| compound | space group | system | method | remark | result |
|---|---|---|---|---|---|
| alpha-Al$_{2}$O$_{3}$ | R-3c, No. 167 | Ca-Mg pair (CaAl–MgAl) | HSE06 | the host may rearrange around Ca_Al–Mg_Al(+2) | complex binding energy for (Ca$_\text{Al}$–Mg$_\text{Al}$)$^{••}$ formed from Ca$_\text{Al}^{•}$ + Mg$_\text{Al}^{•}$ (isolated defects minus complex) 0.85 eV |
| sinoite (Si$_{2}$N$_{2}$O) | - | nitrogen–silicon divacancy (VN–VSi) | PBE0 | v_N–v_Si can rearrange into a lower defect; v_N can rearrange into a lower defect; v_Si can rearrange into a lower defect | complex binding energy for (Vac$_\text{N}$–Vac$_\text{Si}$)$^{•}$ formed from Vac$_\text{N}^{•}$ + Vac$_\text{Si}^{×}$ (isolated defects minus complex) 2.76 eV; complex binding energy for (Vac$_\text{N}$–Vac$_\text{Si}$)$^{×}$ formed from Vac$_\text{N}^{•}$ + Vac$_\text{Si}$′ (isolated defects minus complex) 4.69 eV |
| monoclinic ZrO$_{2}$ | P2$_{1}$/c, No. 14 | Nb-F pair (Nb$_\text{Zr}$–F$_\text{i}$) | HSE06 | Nb_Zr–F_i can rearrange into a lower defect; F_i can rearrange into a lower defect | complex binding energy for Fermi level in the middle of the gap (isolated defects minus complex) 0.28 eV; complex binding energy for Fermi level at the conduction band minimum (isolated defects minus complex) -0.01 eV |
| 4H-SiC | P6$_{3}$mc, No. 186 | Mg-F pair (Mg$_\text{Si}$–F$_\text{i}$) | r²SCAN | - | complex binding energy for (Mg$_\text{Si}$–F$_\text{i}$)$^{•}$ formed from Mg$_\text{Si}^{×}$ + F$_\text{i}^{•}$ (isolated defects minus complex) 1.99 eV; complex binding energy for (Mg$_\text{Si}$–F$_\text{i}$)$^{×}$ formed from Mg$_\text{Si}$′ + F$_\text{i}^{•}$ (isolated defects minus complex) 2.21 eV; complex binding energy for (Mg$_\text{Si}$–F$_\text{i}$)′ formed from Mg$_\text{Si}$′′ + F$_\text{i}^{•}$ (isolated defects minus complex) 2.27 eV; complex binding energy for (Mg$_\text{Si}$–F$_\text{i}$)′′′ formed from Mg$_\text{Si}$′′ + F$_\text{i}$′ (isolated defects minus complex) -0.40 eV |
| wurtzite AlN | P63mc | Ge on Al's site next to Ti on Al's site | r²SCAN | - | complex binding energy for (Ge$_\text{Al}$–Ti$_\text{Al}$)$^{••}$ formed from Ge$_\text{Al}^{•}$ + Ti$_\text{Al}^{•}$ (isolated defects minus complex) -0.56 eV; complex binding energy for (Ge$_\text{Al}$–Ti$_\text{Al}$)$^{•}$ formed from Ge$_\text{Al}^{•}$ + Ti$_\text{Al}^{×}$ (isolated defects minus complex) 0.11 eV; complex binding energy for (Ge$_\text{Al}$–Ti$_\text{Al}$)′ formed from Ge$_\text{Al}$′ + Ti$_\text{Al}^{×}$ (isolated defects minus complex) 0.87 eV; complex binding energy for (Ge$_\text{Al}$–Ti$_\text{Al}$)′′ formed from Ge$_\text{Al}$′ + Ti$_\text{Al}$′ (isolated defects minus complex) 0.46 eV |
| InGaZnO$_{4}$ | P2/m, No. 10 | Sn-vacancy pair (SnIn–VGa), an ordered alloy | HSE06 | the host may rearrange around v_Ga(0); v_Ga can rearrange into a lower defect | complex binding energy for Fermi level in the middle of the gap (isolated defects minus complex) 0.58 eV; complex binding energy for neutral pair from neutral constituents (isolated defects minus complex) 1.44 eV |
| zincblende ZnS | - | Ag-vacancy pair (AgZn–VZn) | HSE06 | Ag_Zn–v_Zn can rearrange into a lower defect | complex binding energy for (Ag$_\text{Zn}$–Vac$_\text{Zn}$)′ formed from Ag$_\text{Zn}$′ + Vac$_\text{Zn}^{×}$ (isolated defects minus complex) 0.61 eV; complex binding energy for (Ag$_\text{Zn}$–Vac$_\text{Zn}$)′′ formed from Ag$_\text{Zn}$′ + Vac$_\text{Zn}$′ (isolated defects minus complex) 0.10 eV; complex binding energy for (Ag$_\text{Zn}$–Vac$_\text{Zn}$)′′′ formed from Ag$_\text{Zn}$′ + Vac$_\text{Zn}$′′ (isolated defects minus complex) -0.91 eV |
| ferroelectric orthorhombic HfO$_{2}$ | - | Sr-Ti pair (SrHf–TiHf) | r²SCAN | - | complex binding energy for (Sr$_\text{Hf}$–Ti$_\text{Hf}$)′′ formed from Sr$_\text{Hf}$′′ + Ti$_\text{Hf}^{×}$ (isolated defects minus complex) 0.27 eV; complex binding energy for (Sr$_\text{Hf}$–Ti$_\text{Hf}$)′′′ formed from Sr$_\text{Hf}$′′ + Ti$_\text{Hf}$′ (isolated defects minus complex) -0.14 eV; complex binding energy for (Sr$_\text{Hf}$–Ti$_\text{Hf}$)′′′′ formed from Sr$_\text{Hf}$′′ + Ti$_\text{Hf}$′′ (isolated defects minus complex) -0.60 eV |
| wurtzite GaN | P63mc | Fe on Ga's site next to interstitial Be | r²SCAN | - | complex binding energy for (Fe$_\text{Ga}$–Be$_\text{i}$)$^{••}$ formed from Fe$_\text{Ga}^{×}$ + Be$_\text{i}^{••}$ (isolated defects minus complex) 0.20 eV; complex binding energy for (Fe$_\text{Ga}$–Be$_\text{i}$)$^{•}$ formed from Fe$_\text{Ga}$′ + Be$_\text{i}^{••}$ (isolated defects minus complex) 1.83 eV |
| bixbyite In$_{2}$O$_{3}$ | - | Hf-F pair (Hf$_\text{In}$–F$_\text{i}$) | HSE06 | Hf_In–F_i can rearrange into a lower defect; F_i can rearrange into a lower defect | complex binding energy for Fermi level in the middle of the gap (isolated defects minus complex) 0.76 eV; complex binding energy for Fermi level at the conduction band minimum (isolated defects minus complex) 0.76 eV; complex binding energy for neutral pair from neutral constituents (isolated defects minus complex) 2.38 eV |
| wurtzite ZnO | P63mc | Al on Zn's site next to interstitial H | PBE0 | - | complex binding energy for (Al$_\text{Zn}$–H$_\text{i}$)$^{••}$ formed from Al$_\text{Zn}^{•}$ + H$_\text{i}^{•}$ (isolated defects minus complex) -0.53 eV |
| CaF$_{2}$ | Fm-3m, No. 225 | calcium divacancy (VCa–VCa) | PBE0 | the host may rearrange around v_Ca–v_Ca(-2) | complex binding energy for (Vac$_\text{Ca}$–Vac$_\text{Ca}$)′′ formed from Vac$_\text{Ca}$′ + Vac$_\text{Ca}$′ (isolated defects minus complex) 1.28 eV |
| monoclinic Ga$_{2}$O$_{3}$ | - | In-S pair (InGa–SO) | r²SCAN | - | complex binding energy for (In$_\text{Ga}$–S$_\text{O}$)$^{••}$ formed from In$_\text{Ga}^{×}$ + S$_\text{O}^{••}$ (isolated defects minus complex) -0.03 eV; complex binding energy for (In$_\text{Ga}$–S$_\text{O}$)$^{×}$ formed from In$_\text{Ga}^{×}$ + S$_\text{O}^{×}$ (isolated defects minus complex) -0.12 eV |
| wurtzite BeO | - | vacancy-H pair (Vac$_\text{O}$–H$_\text{i}$) | PBE0 | the atom fills the vacancy | complex binding energy for (Vac$_\text{O}$–H$_\text{i}$)$^{•}$ formed from Vac$_\text{O}^{×}$ + H$_\text{i}^{•}$ (isolated defects minus complex) 3.86 eV |
| alpha-quartz SiO2 | P3221 | Zr on Si's site next to interstitial Na | HSE06 | the host may rearrange around Zr_Si–Na_i(-1); the host may rearrange around Na_i(-1) | complex binding energy for (Zr$_\text{Si}$–Na$_\text{i}$)′ formed from Zr$_\text{Si}^{×}$ + Na$_\text{i}$′ (isolated defects minus complex) 1.10 eV |
| β-Si3N4 | P63/m | Hf on Si's site next to Si on N's site | HSE06 | - | complex binding energy for (Hf$_\text{Si}$–Si$_\text{N}$)$^{•}$ formed from Hf$_\text{Si}^{×}$ + Si$_\text{N}^{•}$ (isolated defects minus complex) -0.04 eV; complex binding energy for (Hf$_\text{Si}$–Si$_\text{N}$)$^{×}$ formed from Hf$_\text{Si}^{×}$ + Si$_\text{N}^{×}$ (isolated defects minus complex) 0.48 eV; complex binding energy for (Hf$_\text{Si}$–Si$_\text{N}$)′ formed from Hf$_\text{Si}^{×}$ + Si$_\text{N}$′ (isolated defects minus complex) -0.11 eV; complex binding energy for (Hf$_\text{Si}$–Si$_\text{N}$)′′ formed from Hf$_\text{Si}$′ + Si$_\text{N}$′ (isolated defects minus complex) -0.03 eV |